Calculated properties

| formula | symmetry | system | theory | result |
|---|---|---|---|---|
| Pb4Sn3S4Se3 | Cm, no. 8 | - | HSE06 | a-axis lattice constant 7.324 angstrom; b-axis lattice constant 4.228 angstrom; c-axis length 24.47 angstrom |
| Zr5AgSn3 | P63/mcm, no. 193 | point defect Al_Ag, substitution level 1/4 | r2SCAN | a-axis lattice constant 8.726 angstrom; c-axis length 5.924 angstrom; ⟨dNN⟩ (dopant site, 8-fold coordination) 2.841 angstrom; relative variation of the volume per atom -0.227 % |
| TiPt2S2Se4 | P-3m1, no. 164 | point defect P_Se (site 1 of 2), substitution level 1/16 | r²SCAN+D3(BJ) | a-axis lattice constant 3.633 angstrom; c-axis length 16.12 angstrom; ⟨dNN⟩ (dopant site, 3-fold coordination) 2.367 angstrom; relative variation of the volume per atom -1.983 % |
| V7Co6 | R-3m, no. 166 | - | r2SCAN | a-axis lattice constant 4.680 angstrom; c-axis length 23.98 angstrom; mass per unit volume 7.777 g/cc; ⟨dNN⟩ 2.350 angstrom; minimum interatomic distance 2.265 angstrom |
| ordered In0.4Ga0.6P0.4As0.6 | Cm, no. 8 | point defect Zn_In (next to 3 As and 1 P), substitution level 1/6 | r2SCAN | a-axis lattice constant 6.989 angstrom; b-axis lattice constant 4.039 angstrom; c-axis length 16.79 angstrom; ⟨dNN⟩ (dopant site, 4-fold coordination) 2.399 angstrom; relative variation of the volume per atom -1.970 % |
| Ba2LuBiO6 | C2/m, no. 12 | - | r2SCAN | a-axis lattice constant 10.43 angstrom; b-axis lattice constant 6.024 angstrom; c-axis length 6.047 angstrom |
| PtBr2I2 | P-1, no. 2 | - | rVV10 | a-axis lattice constant 6.888 angstrom; b-axis lattice constant 7.094 angstrom; c-axis length 7.117 angstrom |
| Mg4P6N12S | I-43m, no. 217 | point defect Ca_Mg, substitution level 1/8 | r2SCAN | a-axis lattice constant 8.330 angstrom; ⟨dNN⟩ (dopant site, 3-fold coordination) 2.287 angstrom; relative variation of the volume per atom 1.624 % |
| ZrAuZn2 | Fm-3m, no. 225 | - | r2SCAN | a-axis lattice constant 6.406 angstrom; mass per unit volume 10.58 g/cc; ⟨dNN⟩ 2.774 angstrom; minimum interatomic distance 2.774 angstrom |
| ZrPt2S2Se4 | Cm | Sb substituting for S (next to 1 Pt and 2 Zr), 25% Sb | r²SCAN+D3(BJ) | a-axis lattice constant 18.73 angstrom; b-axis lattice constant 3.673 angstrom; c-axis length 5.782 angstrom; ⟨dNN⟩ (dopant site, 3-fold coordination) 2.868 angstrom; relative variation of the volume per atom 1.076 % |
| Cd2Hg2SeTe3 | Pmm2 | - | r2SCAN | a-axis lattice constant 4.577 angstrom; b-axis lattice constant 9.150 angstrom; c-axis length 6.439 angstrom |
| Zr2PdNi3In2 | P-4m2, no. 115 | point defect Ti_Zr, substitution level 1/8 | r2SCAN | a-axis lattice constant 4.462 angstrom; c-axis length 6.382 angstrom; ⟨dNN⟩ (dopant site, 14-fold coordination) 2.864 angstrom; relative variation of the volume per atom -1.056 % |
| Y3Ni2Si2 | Immm | - | r2SCAN | a-axis lattice constant 4.051 angstrom; b-axis lattice constant 4.139 angstrom; c-axis length 16.79 angstrom; mass per unit volume 5.192 g/cc; ⟨dNN⟩ 2.563 angstrom; minimum interatomic distance 2.317 angstrom |
| TaWSSe3 | P-3m1, no. 164 | - | r²SCAN+rVV10 | a-axis lattice constant 3.341 angstrom; c-axis length 25.81 angstrom |
| wurtzite ZnO | P63mc | Se substituting for O, 1 in 24 | r2SCAN | a-axis lattice constant 3.263 angstrom; c-axis length 5.266 angstrom; ⟨dNN⟩ (dopant site, 4-fold coordination) 2.343 angstrom; relative variation of the volume per atom 2.759 % |
| Ba2ZrTiO6 | Fm-3m | - | PBEsol | a-axis lattice constant 8.142 angstrom |